| compound | space group | case | theory | electronic density of states near the Fermi level (within about 0.4 eV) [states/eV per atom] |
|---|---|---|---|---|
| Ga₁₂PdY₄ | Im3̄m, no. 229 | - | r²SCAN | 0.249 |
| InPt₂SrZn | I4̄m2, no. 119 | neutral platinum vacancy (VPt), 25 atoms per supercell | r²SCAN | 0.425 |